| compound | space group | system | functional | shortest distance from Cu to the nearest Cu [Å] | shortest distance from Cu to the nearest Ta [Å] | shortest distance from Ta to the nearest Ta [Å] |
|---|---|---|---|---|---|---|
| tantalum metal | Im$\bar{3}$m | randomly distributed substitutional Cu on Ta sites, c = 3.0/100 per lattice site | GGA-PBEsol | 2.72 | 2.77 | 2.77 |